| formula | symmetry | theory | result |
|---|---|---|---|
| CuSc2Sn | P4/mmm | r2SCAN | energy of formation -0.4 eV/atom |
| AsBiCaO6 | P312 | PBEsol | calculated smallest direct gap 1.853 eV |